Computed values

r2SCAN meta-GGA gives neutral antisite Rh on the Al sublattice (Rh_Al) (next to 6 Al, 3 Co, 1 Cu and 1 Rh) in Al6Cu2CoRh in P3m1 (30-atom simulation cell, with respect to the elemental phases) a defect formation energy of 1.0 eV.

GGA-PBEsol predicts that the (11-20) surface of RbTlS in P3m1 (4.3 Å film) has a surface energy of 0.2 J/m².

MACE-MPA-0 (machine-learned potential) gives neutral antisite Pd on the Nb sublattice (Pd_Nb) in Pd9Nb2Sb in P4/mmm (24-atom simulation cell, with respect to the elemental phases) a defect formation energy of 0.1 eV.

r2SCAN meta-GGA gives substitutional Ag on the Al site (Ag_Al) in Heusler AlRu2Nb (1 of 8 replaced) a lattice constant a of 6.167 Å, a mean distance from the doped site to its 8 nearest neighbours of 2.743 Å and a change in volume per atom of 0.608 %.

r2SCAN meta-GGA gives a neutral vacancy on the N sublattice (V_N) in rock-salt zirconium nitride in Fm-3m (supercell size: 32 atoms) a mean outward shift of the defect site's first shell of neighbours of 0.017 Å and a largest shift of a host atom of 0.024 Å.

r2SCAN+rVV10 gives Ti5O2(0 0 1) surface in C2/c (8.0 Å thick film) a density of states within about 0.2 eV of the Fermi level of 0.810 states/eV per atom.

r2SCAN+D3(BJ) gives Se substituting for I in Sr2H2BrI in P4mm (1 in 8) a net spin moment of the cell of 1 μB and a largest spin moment on one atom of 0.620 μB.

SevenNet-l3i5+D3(BJ) (machine-learned potential) predicts that substitutional Ti on the As site (Ti_As) in Cu3AsS4 in Pmn21 (1 of 4 replaced) has a substitution energy of -3.3 eV.

DFT-LDA predicts that CuCaBN in P4/nmm has a density of states within about 0.4 eV of the Fermi level of 0.266 states/eV per atom.

GGA-PBEsol gives Ni5Co(0 0 1) surface in P2/m (12.0 Å thick film) a mean distance to the nearest neighbour of 2.423 Å, a distance between the film's outermost nuclei of 9.950 Å and a shortest distance between two atoms of 2.408 Å.

MACE-MPA-0 (machine-learned potential) predicts that Ni2Pt5Fe3 in P2/m has a shear modulus (Hill average) of 87.41 GPa, a Young's modulus (Hill average) of 230.5 GPa, a Poisson's ratio (Hill average) of 0.318, a longitudinal speed of sound in a polycrystal of 4.654 km/s, a transverse speed of sound in a polycrystal of 2.402 km/s and an elastic Debye temperature of 333.7 K.

GGA-PBEsol predicts that substitutional Cd on the Al site (Cd_Al) (site 1 of 2) in Al3Cu in I4/mmm (1 of 24 replaced) has a substitution energy of 0.4 eV.

GGA-PBEsol predicts that a neutral Te vacancy (next to 3 Mg and 1 Zn) in MgBeZn2Te4 in P3m1 (32-atom cell) has a calculated widest gap near the Fermi level of 1.400 eV and a calculated gap between filled and empty levels of 1.400 eV.

HISS predicts that Ga5Co6Hf in Cmmm has a calculated band gap of 0.0 eV.

r2SCAN+D3(BJ) gives Y2CaAs2(1 0 0) surface in P4/mbm (11.6 Å thick film) a density of states within about 0.2 eV of the Fermi level of 0.336 states/eV per atom.

r2SCAN meta-GGA gives AlGa2P3 in Cc a volume of 20 Å³ per atom.

HSE12 predicts that a (110) film of Ba2Zn (about 12 Å thick, with Sr for the outermost Ba) has a work function of 2.7 eV.

GGA-PBEsol predicts that NiIrScMg in F-43m has an energy of formation of -0.5 eV per atom.

mBEEF predicts that CoNbP in Pnma has a calculated band gap of 0.0 eV.

HSE06 hybrid DFT predicts that Ga5CoSm in P4/mmm (remark: not the ground state) has a density of states within about 0.4 eV of the Fermi level of 0.307 states/eV per atom, a spin polarisation near the Fermi level of 22.28 % and a largest spin moment on one atom of 5.164 μB.

r2SCAN+rVV10 predicts that an isolated sheet of CrSb3S8 in R-3m (2L) has a cleavage energy of 0.3 J/m².

r2SCAN+SOC gives a neutral vacancy on the Al sublattice (V_Al) in AlGaTi4N2 in P-6m2 (32-atom simulation cell, with respect to the elemental phases) a defect formation energy of 3.3 eV.

DFT-LDA predicts that W3Ta2 in R-3m has a density of states within about 0.4 eV of the Fermi level of 0.471 states/eV per atom.

optB88-vdW predicts that InCuAuHf(1 1 0) surface in F-43m (4.6 Å thick film) has a density of states within about 0.2 eV of the Fermi level of 0.688 states/eV per atom.